Simulation summary

r2SCAN with HSE06 band edges predicts that interstitial As in ZnInGaO4 (R3m) (in the growth that favours it most, with chemical potentials relative to the elements of 0 eV for As) (remark: a lower state may be missing; the guest may have taken a host atom's site; an unsure finite-size correction; not checked against measurements) has an energy of formation for net charge +5 with the electron chemical potential at the VBM of -5.70 eV. r2SCAN with HSE06 band edges predicts that Zr replacing B in Al$_7$BN$_8$ (#8) (atomically ordered alloy, growth limit most favourable to defect formation, zirconium and boron chemical potentials of -1.84 and -0.68 eV, respectively, measured from the elements) (remark: the host itself is unstable; the chemical potentials are unsure; not converged with the cell's size; the defect may not keep this charge in a larger cell; not checked against measurements) has an energy of formation for net charge -2 with the electron chemical potential at the VBM of 10.70 eV and an energy of formation for net charge -3 with the electron chemical potential at the VBM of 16.15 eV. r2SCAN with HSE06 band edges gives Li replacing Ga in GaAs (under the most favourable growth conditions for the dopant, Δμ_Li = -1.15 eV and Δμ_Ga = -0.89 eV relative to the elemental phases) (remark: not checked against measurements) an energy of formation for net charge -2 with the electron chemical potential at the VBM of 2.37 eV and a formation energy ΔE$_f$ with the Fermi level at the center of the bandgap of 1.01 eV. r2SCAN with HSE06 band edges gives Si on Hf's site in HfZrO4 (P-1) (an ordered alloy, in the growth that favours it most, with chemical potentials relative to the elements of -7.11 eV for Si and -9.21 eV for Hf) (remark: not checked against measurements) an energy of formation for net charge +4 with the electron chemical potential at the VBM of -0.16 eV, an energy of formation for net charge +3 with the electron chemical potential at the VBM of 0.23 eV, an energy of formation for net charge +2 with the electron chemical potential at the VBM of 0.74 eV, an energy of formation for net charge 0 with the electron chemical potential at the VBM of 2.69 eV, an energy of formation for net charge -1 with the electron chemical potential at the VBM of 7.28 eV and an energy of formation for net charge -2 with the electron chemical potential at the VBM of 12.16 eV. r2SCAN with HSE06 band edges predicts that Al replacing B in c-BP (under the most favourable growth conditions for the dopant, Δμ_Al = -0.79 eV and Δμ_B = -0.26 eV relative to the elemental phases) (remark: not checked against measurements) has an energy of formation for net charge 0 with the electron chemical potential at the VBM of 2.61 eV and a formation energy ΔE$_f$ with the Fermi level at the center of the bandgap of 2.61 eV. HSE06 gives Ni replacing Al in YAl$_3$N$_4$ (#8) (ordered alloy, Wyckoff position 2a, coordinated by 4 N at an average distance of 1.96 Å, chemical potentials referenced to the elemental phases) (remark: a hybrid suits this metal reservoir poorly; not checked against measurements) an energy of formation for net charge -2 with the electron chemical potential at the VBM of 8.11 eV. r2SCAN with HSE06 band edges gives W on Te's site in α-TeO2 (P41212) (in the growth that favours it most, with chemical potentials relative to the elements of -4.5 eV for W and 0 eV for Te) (remark: not checked against measurements) an energy of formation for net charge +2 with the electron chemical potential at the VBM of -2.06 eV, an energy of formation for net charge +1 with the electron chemical potential at the VBM of 0.08 eV and an energy of formation for net charge 0 with the electron chemical potential at the VBM of 2.02 eV. r2SCAN with HSE06 band edges predicts that the Fe interstitial in BN (#216) (at the chemical-potential limit giving the lowest formation energy, Δμ(Fe) = 0 eV (elemental reference)) (remark: a lower state may be missing; not checked against measurements) has an energy of formation for net charge +2 with the electron chemical potential at the VBM of 7.43 eV, an energy of formation for net charge +1 with the electron chemical potential at the VBM of 10.07 eV, an energy of formation for net charge 0 with the electron chemical potential at the VBM of 13.78 eV, an energy of formation for net charge -1 with the electron chemical potential at the VBM of 18.43 eV, an energy of formation for net charge -2 with the electron chemical potential at the VBM of 24.41 eV and a formation energy ΔE$_f$ with the Fermi level at the center of the bandgap of 12.96 eV. r2SCAN with HSE06 band edges gives Na on La's site in hexagonal La2O3 (P-3m1) (in the growth that favours it most, with chemical potentials relative to the elements of -1.8 eV for Na and -7.53 eV for La) (remark: not checked against measurements) an energy of formation for net charge 0 with the electron chemical potential at the VBM of 2.29 eV, an energy of formation for net charge -2 with the electron chemical potential at the VBM of 4.80 eV and a formation energy ΔE$_f$ with the Fermi level at the center of the bandgap of -0.49 eV. r2SCAN with HSE06 band edges predicts that the Cr interstitial in ScAl$_7$N$_8$ (#8) (ordered alloy, under the most favorable growth conditions for the defect, Δμ_Cr = 0 eV relative to the elemental phase) (remark: a lower state may be missing; not converged with the cell's size; not checked against measurements) has an energy of formation for net charge -1 with the electron chemical potential at the VBM of 11.62 eV and an energy of formation for net charge -2 with the electron chemical potential at the VBM of 17.07 eV. r2SCAN with HSE06 band edges predicts that Na on Ti's site in tetragonal PbTiO3 (P4mm) (in the growth that favours it most, with chemical potentials relative to the elements of -2.36 eV for Na and -8.05 eV for Ti) (remark: not checked against measurements) has an energy of formation for net charge -1 with the electron chemical potential at the VBM of 3.80 eV, an energy of formation for net charge -3 with the electron chemical potential at the VBM of 4.56 eV and a formation energy ΔE$_f$ with the Fermi level at the center of the bandgap of -0.02 eV. r2SCAN+rVV10 with HSE06 band edges predicts that B on Zn's site in ZnTe (F-43m) (in the growth that favours it most, with chemical potentials relative to the elements of 0 eV for B and -1.07 eV for Zn) (remark: not checked against measurements) has an energy of formation for net charge +1 with the electron chemical potential at the VBM of 0.90 eV, an energy of formation for net charge -1 with the electron chemical potential at the VBM of 4.31 eV, an energy of formation for net charge -2 with the electron chemical potential at the VBM of 6.75 eV, an energy of formation for net charge -3 with the electron chemical potential at the VBM of 9.35 eV and a formation energy ΔE$_f$ with the Fermi level at the center of the bandgap of 2.07 eV.